DFT results

Zn3In3As2PTe3 (space group Cm) by WC (remark: doubtful: it includes the strain energy of another functional's geometry) -> energy of mixing from ZnInAsTe and ZnInPTe in the R3m structure -0.005 meV/atom